DFT results

Task: estimate the HSE06 hybrid DFT result for a (100) film of Mg-Ru-Sn compound Mg2Ru2Sn (about 10 Å thick (on the ordered crystal's own axes), with Zn for the outermost Mg) (remark: doubtful: the cells may be in different spin or electronic states, so their differences needn't come from the stated change).
Answer: electron work function 4.3 eV

Q: What does GGA-PBEsol give for a (010)-oriented surface of scandium titanium nitride (ScTi2N3) [Immm] (6.4 Å film)?
A: The DOS within ~0.2 eV of EF is 0.373 states/eV per atom.

Task: estimate the GGA-PBEsol result for Sr3SeTe2 [Immm].
Answer: transverse wave speed cT in a polycrystalline solid 2.213 km/s and elastic-constant Debye temperature TD 225.8 K

Q: What does r2SCAN meta-GGA give for a (101) film of V-Pd-Cu compound VPd3Cu2 (about 13 Å thick ({301} on the underlying tetragonal axes), with Ag for the outermost Cu)?
A: The DOS within ~0.2 eV of EF is 0.689 states/eV per atom.

Q: What does PBEsol+DMFT give for YCrFeCoC [Pmmm]?
A: The largest local d moment surviving at long times in the paramagnet is 1.560 μ_B and the max. d-shell μ_inst is 2.385 μ_B.

Task: estimate the mBEEF result for a Sn_Mg center in Mg-La compound Mg3La4 [Cmmm] (1 in 12).
Answer: DOS within ~0.4 eV of EF 1.308 states/eV per atom

Task: estimate the optB88-vdW result for a V_La (q = 0) center (next to 3 Pd) in La-Pt-Pd compound La8PtPd5 [I-4] (28-atom cell).
Answer: DOS within ~0.4 eV of EF 0.893 states/eV per atom

Q: What does r2SCAN meta-GGA give for Ca5MgS6 [C2/m]?
A: The computed largest energy gap near the Fermi level is 2.929 eV and the computed gap between the highest occupied and lowest unoccupied levels is 2.929 eV.

Task: estimate the HSE06 hybrid DFT result for Ni6Au2Sn4BiSb [P1].
Answer: computed band gap 0.0 eV

Q: What does mBEEF give for indium monoarsenide [P42/mnm] (remark: doubtful: the gap is so narrow that the bands may be crossed or inverted)?
A: The computed band gap is 0.1 eV.
Experimentally, InAs (sphalerite, F-43m) has a band gap of 0.36 eV (at Γ).

Task: estimate the r2SCAN meta-GGA result for a neutral Bi vacancy in LaBiO3 [R-3] (30-atom cell).
Answer: average nearest-neighbor outward relaxation at the defect site 0.635 Å and greatest distance moved by any host atom 0.857 Å

Q: What does r2SCAN meta-GGA give for a Mg_Au (q = 0) center (site 4 of 5) in Mg-Pd-Au compound MgPd3Au12 [P4/mmm] (32-atom cell, from the pure elements)?
A: The defect formation enthalpy ΔHf is -1.2 eV.

Task: estimate the GGA-PBEsol result for Po2SO3 [Pn-3m].
Answer: electron effective mass 0.12 m_0

Task: estimate the HSE06 hybrid DFT result for a neutral P-on-In antisite in InGaAl2P4 [P2221] (32-atom cell).
Answer: computed largest energy gap near the Fermi level 0.611 eV and computed gap between the highest occupied and lowest unoccupied levels 0.000 eV

Task: estimate the r2SCAN meta-GGA result for a (010) film of cadmium nickel fluoride (CdNiF4) (about 10 Å thick ({110} on the underlying tetragonal axes), with Br for the outermost F).
Answer: E_vac − E_CBM 5.0 eV

Q: What does r2SCAN+SOC give for a Si_Mg (q = 0) center (7-fold site) in magnesium lanthanum silicide (Mg6La2Si3) [P31m] (66-atom cell)?
A: The DOS within ~0.4 eV of EF is 0.228 states/eV per atom.

Q: What does r2SCAN meta-GGA give for a (001)-oriented surface of Fe-Co-Pd compound Fe6CoPd5 [Immm] (16.8 Å film)?
A: The surface formation energy is 1.8 J m⁻².

Task: estimate the GGA-PBEsol result for a Nb_Pt center (site 2 of 2) in a sheet of hafnium platinum selenide (HfPt3Se8) (1 in 9).
Answer: cell length a 3.681 Å, length of lattice vector b 12.38 Å, thickness excluding van der Waals radii 3.237 Å, average bond length at the dopant site (6 nearest neighbors) 2.605 Å and per-atom area change ΔA/A0 -0.842 %

Task: estimate the r2SCAN+SOC result for a V_Cu (q = 0) center (next to 6 Al, 3 Cu and 1 Ru) in Ru-Cu-Al compound RuCu4Al5 [Cm] (30-atom cell).
Answer: DOS within ~0.4 eV of EF 0.335 states/eV per atom

Q: What does HSE06 hybrid DFT give for a (10-10)-oriented surface of calcium palladium arsenide (Ca2Pd6As3) [P-62m] (12.6 Å film) (remark: doubtful: it includes the strain energy of another functional's geometry)?
A: The surface formation energy is 0.9 J m⁻².

Q: What does GGA-PBEsol give for an Ag_Au center (site 2 of 3) in strontium gold copper silicide (Sr2Au4CuSi3) [P-4m2] (1 in 12) (remark: doubtful: it relaxed to a cell whose proportions differ from the given one's by over 8%)?
A: The energy of substitution is 0.5 eV.

Q: What does HSE06 hybrid DFT give for the (10-10) surface of Fr2ThI6 [P-3m1] (14.5 Å film)?
A: The E_vac − E_CBM is 2.1 eV.

Task: estimate the HSEsol result for the (311) surface of IrSn2 [Fm-3m] (7.7 Å film) (remark: doubtful: it includes the strain energy of another functional's geometry).
Answer: surface formation energy 1.4 J m⁻²

Task: estimate the WC result for a Zn_Cu center in strontium lanthanum copper telluride (SrLaCuTe3) [Cmcm] (1 in 6).
Answer: computed largest energy gap near the Fermi level 0.779 eV and computed gap between the highest occupied and lowest unoccupied levels 0.000 eV

Task: estimate the PET-OMAD-S (machine-learned potential) result for Al substituting for Ga in Mg5GaSn [P4/mmm] (1 in 8).
Answer: energy of substitution 0.7 eV

Task: estimate the GGA-PBEsol result for a (100)-oriented surface of W-Ru-Ni compound WRuNi2 [I-4m2] (7.4 Å film).
Answer: electron work function 4.8 eV

Task: estimate the PET-OMat-S (machine-learned potential) result for a Ga_As (q = 0) center (next to 2 Al and 2 Ga) in GaAl5P4As2 [Cm] (36-atom cell, from the pure elements).
Answer: defect formation enthalpy ΔHf 2.6 eV

Q: What does HSE06 hybrid DFT give for MgCdSeTe [R3m]?
A: The cell length a is 4.434 Å, the c-axis lattice parameter is 21.77 Å, the D_calc is 4.615 g/cm3, the mean distance to the closest neighbouring atom is 2.688 Å and the min. internuclear distance is 2.650 Å.

Task: estimate the r2SCAN+SOC result for a neutral Cu interstitial in Cd5S2Se2Te [P1] (30-atom cell, from the pure elements) (remark: doubtful: it includes the strain energy of another functional's geometry).
Answer: defect formation enthalpy ΔHf 2.0 eV

Q: What does WC give for a (110)-oriented surface of cobalt nickel arsenide (CoNiAs) [F-43m] (9.5 Å film)?
A: The DOS within ~0.2 eV of EF is 0.695 states/eV per atom.

Q: What does GGA-PBEsol give for MgHgSi2P4 [I-4]?
A: The static dielectric constant ε0 is 14.

Task: estimate the MS-PBEl result for a (010)-oriented surface of scandium tungsten oxide (ScWO4) [Cmmm] (10.4 Å film).
Answer: electron work function 4.0 eV